{"formula": "YNiIrSi2", "sg": "I-4m2", "xc": "r²SCAN", "partial DOS of Y 4d states at E_F per eV and Y atom": 0.45, "partial DOS of Ni 3d states at E_F per eV and Ni atom": 0.34, "partial DOS of Ir 5d states at E_F per eV and Ir atom": 0.35, "partial DOS of Si 3p states at E_F per eV and Si atom": 0.18}